According to r2SCAN meta-GGA, (10-10) cleavage through a layer of substitutional Sn on Al sites in hexagonal AlN (P6<sub>3</sub>mc, #186) (wurtzite phase, Sn areal density 1.62 nm⁻², i.e. 1 per 4 in-plane primitive cells, no net charge, cleavage between atomic layers separated by 1.79 Å, mixed Al/N termination on each side) (remark: not checked against measurements) has a change in the rigid work of separation per Sn atom (from the pure crystal's) of -3.01 eV, a peak traction (in rigid separation) of 39.1 GPa and a relative change in the peak traction (from the pure crystal's) of -12.2 %.